First-principles data

- Hf$_3$PtS$_8$ (P2/m): r2SCAN (remark: doubtful: it includes the strain energy of another functional's geometry) formation energy per atom -1.4 eV/atom
- Mg2AuIn (P4/mmm), Cu substituting for Mg, 1 in 16: r2SCAN+SOC density of electronic states g(E) within roughly 0.4 eV on either side of the Fermi level 0.316 states/eV per atom
- 24R-SiC (R3m): HSE06 calculated largest energy gap near the Fermi level 2.633 eV, calculated HOMO-LUMO gap 2.633 eV; vs experiment: band gap = 2.73 eV (24R)
- HfGeSi2O8 (Immm), neutral O vacancy (next to 2 Si), 36-atom cell: HSE06 displacement d$_{max}$ of the most displaced host atom 0.507 Å
- YIn6 (P4/nbm): LDA (remark: doubtful: it includes the strain energy of another functional's geometry) formation energy per atom -0.2 eV/atom
- orthorhombic gadolinium scandium oxide: r2SCAN Debye temperature from elastic constants 522.1 K
- Sc$_5$Co$_4$Sn (P4/mmm), (110) facet, 4.3 Å slab: MACE-MPA-0 (machine-learned potential) surface energy 1.1 J/m²
- Fe2TlS2 (I4/mmm), Mn substituting for Fe, 1 in 10: PET-OMat-S (machine-learned potential) substitutional energy 0.0 eV
- Rh$_5$Al (Cmmm), (100) facet, 11.3 Å slab: LDA (remark: doubtful: it includes the strain energy of another functional's geometry) surface energy 2.8 J/m²
- PtAg$_3$ (I4/mmm), (100) facet, 6.1 Å slab: HSE06 calculated E$_g$ 0.0 eV
- MgCd2Se2Te (P3m1): r2SCAN cell volume per atom 30 Å3/atom
- Zr$_2$TiO$_4$ (Fmmm): r2SCAN (remark: doubtful) extinction coefficient k at 589 nm 3.648
- NiV2Se4, (010) film, about 8 Å thick: r2SCAN density of electronic states g(E) within roughly 0.2 eV on either side of the Fermi level 0.753 states/eV per atom
- Pd$_4$In$_3$Al (R3): r2SCAN density of electronic states g(E) within roughly 0.4 eV on either side of the Fermi level 0.284 states/eV per atom
- PdNi2InSb (P3m1), neutral In vacancy, 30-atom cell, from the pure elements: r2SCAN+rVV10 E$_{form}$ 3.1 eV
- ScTi$_2$Ga$_4$ (I4/mmm), (101) facet, 4.2 Å slab: HSE06 WF 4.4 eV
- RbYIn$_2$Cl$_6$ (R3), neutral yttrium self-interstitial (Y$_{i}$), 30-site supercell: DD-RSH-CAM calculated largest energy gap near the Fermi level 2.115 eV, calculated HOMO-LUMO gap 1.950 eV, net μ$_{spin}$ per cell 1 Bohr magnetons, largest single-site spin moment (m$_{max}$) 0.260 Bohr magnetons
- ZnTiN2 (Pna21), (010) surface, 16.2 Å film: PBEsol electron affinity 2.7 eV
- tetragonal silicon(IV) sulfide, tungsten-on-silicon substitution (W$_{Si}$), 1 out of 8: HSE06 calculated largest energy gap near the Fermi level 1.655 eV, calculated HOMO-LUMO gap 1.112 eV
- ZrSnSe4 (P21/m), Bi substituting for Sn, 1 in 6: HSE06+D3(BJ) calculated largest energy gap near the Fermi level 0.720 eV, calculated HOMO-LUMO gap 0.000 eV
- MnCu3In4 (I4/mmm): BEEF-vdW cell volume per atom 18 Å3/atom
- AuCuGe4P4 (P2/c): GAM density of electronic states g(E) within roughly 0.4 eV on either side of the Fermi level 0.322 states/eV per atom
- Ir3Ni, (100) film, about 8 Å thick, with Pt for the outermost Ir: PBEsol ⟨d$_{NN}$⟩ 2.595 Å, thickness d from the bottommost to the topmost atom 5.609 Å, substituent–host NN distance in the slab 2.627 Å
- Y$_2$HfO$_5$ (Cmcm), (001) facet, 10.8 Å slab: r2SCAN ⟨d$_{NN}$⟩ 2.089 Å, film thickness measured between the outermost atomic centers 8.761 Å, minimum nearest-neighbour distance 1.952 Å